First-principles data

ZrMoWO8 (Cc)
functional: PBEsol
remark: doubtful: two programs disagree under PBEsol
extinction coefficient at 193 nm: 1.328

Ti3Ru2Sn3 (P-62m), (10-10) surface, 18.8 Å film
functional: r2SCAN
work function: 4.2 eV

NiAu2In (P4/mmm), neutral In-on-Ni antisite, 32-atom cell
functional: r2SCAN
mean outward shift of the defect site's first shell of neighbours: 0.082 Å
largest shift of a host atom: 0.180 Å

In3Al2N5 (R-3m), neutral In-on-Al antisite, 70-atom cell
functional: r2SCAN
calculated widest gap near the Fermi level: 1.910 eV
calculated gap between filled and empty levels: 1.910 eV
experiment: Al0.40In0.60N (alloy, P63mc): optical gap = 2.3 eV (film, 298 K, apparent gap, high residual carrier concentration, optical transmittance)

Pt4CuGa (100) (C2/m), thickness t = 5.5 Å
functional: PBEsol
calculated band gap: 0.0 eV

NbNi9Si2 (P4/mmm)
functional: optB86b-vdW
density of states within about 0.4 eV of the Fermi level: 0.531 states/eV per atom

V3Co (Pm-3n), Nb substituting for V, 1 in 24
functional: GAM
density of states within about 0.4 eV of the Fermi level: 1.117 states/eV per atom

Sc2FeSi2 (010) (C2/m), thickness t = 5.9 Å
functional: r2SCAN
surface energy: 2.0 J/m2

Ti4MoRu3 (P4/mmm), Nb substitutional on Ti (next to 8 Ru), 1 out of 16
functional: HSEsol
density of states within about 0.4 eV of the Fermi level: 0.417 states/eV per atom

Mo3Pt2Cu3 (P-4m2), neutral Cu vacancy (next to 4 Cu, 4 Mo and 4 Pt), 32-atom simulation cell, with respect to the elemental phases
functional: HSE06
remark: doubtful: it includes the strain energy of another functional's geometry
defect formation energy: 1.5 eV

ZrTiS2Se2, isolated sheet
functional: SevenNet-l3i5 (machine-learned potential)
remark: doubtful: the cell and its end members may not have kept one structure
energy of mixing from TiSSe and ZrSSe as such sheets: 22.44 meV/atom

Rb2Mn3O4 (P-1), Fe substitutional on Mn (site 2 of 2), 1 out of 12
functional: PBEsol
remark: not the ground state; doubtful: the moment doesn't fit the electron count, so bands are partly filled on this k-mesh
calculated gap between filled and empty levels: 0.000 eV

Mo4Cr3 (P6/mmm), neutral Mo vacancy (14-fold site), 28-atom cell, Cr-rich
functional: PET-OMat-S (machine-learned potential)
defect formation energy: 2.7 eV

TaPd9Sb2 (P4/mmm), neutral Sb vacancy, 24-atom simulation cell, with respect to the elemental phases
functional: r²SCAN+SOC
remark: doubtful: it includes the strain energy of another functional's geometry
defect formation energy: 1.5 eV

Sr4N2BrI (R-3m)
functional: PBEsol
calculated widest gap near the Fermi level: 1.847 eV
calculated gap between filled and empty levels: 1.847 eV

EuTiO3Cl, (100) film, about 9 Å thick, with S for the outermost O
functional: r2SCAN
largest spin moment on one atom: 6.216 μB

In3Ga3AsSb5 (Cm)
functional: v2-sregTM
density of states within about 0.4 eV of the Fermi level: 0.062 states/eV per atom

LiLaRhSi2 (F222)
functional: PBEsol+DMFT
largest lasting moment of a d shell in the paramagnet: 0.090 μB
largest instantaneous moment of a d shell: 1.173 μB
mass enhancement of the quasiparticles: 1.054

Ga2Al3PAs4 (R3m), (11-20) surface, 6.0 Å film
functional: HSE06
ionization energy: 5.8 eV

SrCa2Al (P4/mmm), (110) surface, 10.7 Å film
functional: HSE06
calculated band gap: 0.0 eV

V2IrC (P6_3/mmc), neutral O interstitial, calculated in a cell of 32 atoms
functional: PBEsol
density of states within about 0.4 eV of the Fermi level: 0.606 states/eV per atom

La2Au (Pnma)
functional: r2SCAN
density of states within about 0.4 eV of the Fermi level: 0.899 states/eV per atom

CaGeO3 perovskite (Pnma), Zn substitutional on Ge, 1 out of 8
functional: r²SCAN+D3(BJ)-ATM
net spin moment of the cell: 2 μB
largest spin moment on one atom: 0.183 μB

Pd2CuAl3 (11-20) (P-3m1), thickness t = 4.3 Å
functional: EAM (force field)
surface energy: 1.2 J/m2